First-principles data

DFT-PBEsol run on Ba₃MgO in No. 221, -1% equibiaxial strain in (001) finished: min. optical phonon freq. at Γ (imag. as negative) = 20.57 cm-1
DFT-PBEsol run on TiBiSe₂ in No. 187 finished: min. optical phonon freq. at Γ (imag. as negative) = 33.92 cm-1